DFT results

4H-SiC (P63mc), Ca on Si's site, 4H polytype, charge +1, spin 3/2, on the quasi-cubic site of Si, about Cs symmetry
functional: r²SCAN on HSE06 geometries
remark: a state with opposed spins is lower; the ground state is unsure
N↑ − N↓ summed over all C atoms: 2.71 electrons
N↑ − N↓ summed over all Ca atoms: 0.23 electrons
N↑ − N↓ summed over all Si atoms: 0.06 electrons

atomic zirconium at the coherent boundary between (111)-oriented Cu and two-layer h-BN, lowest-energy site, one solute atom per 0.66 nm², 1:1 surface unit cell match, twist angle 0°, BN strain 0.7% and 0.7%
functional: r²SCAN+rVV10
remark: an idealized interface, with no sites tried inside the BN
shortest Zr–N interatomic distance involving the solute: 2.49 Å
shortest Zr–Cu interatomic distance involving the solute: 2.64 Å
shortest Zr–B interatomic distance involving the solute: 3.04 Å
net atomic charge of the Zr solute (Bader): 1.52 e
Hirshfeld magnetic moment of the Zr solute: 0.00 μB
Voronoi volume of the Zr solute: 15.3 Å³